- MnAsO4 (P21/c, monoclinic): r2SCAN+U E_f -1.65 eV atom⁻¹
- CsCuHfS3 (Cmcm, orthorhombic): r2SCAN+rVV10 E_f -1.51 eV atom⁻¹